Computed values

When CoSi$_{2}$ (Pnnm) is calculated with DFT-HSE06, the calculated band gap is 0.00 eV.